[MACE-MPA-0 (machine-learned potential)] FeCo5Ga6 intermetallic (#71): min. optical phonon freq. at Γ (imag. as negative) = 105.0 cm⁻¹
[PBEsol] Mn2Fe2Co (Fmmm): min. optical phonon freq. at Γ (imag. as negative) = 70.27 cm⁻¹
[PBEsol] NbRuNiAl (I-4m2): min. optical phonon freq. at Γ (imag. as negative) = 154.8 cm⁻¹
[MEAM (force field)] MnFe2Ni3 intermetallic (#38): min. optical phonon freq. at Γ (imag. as negative) = 152.4 cm⁻¹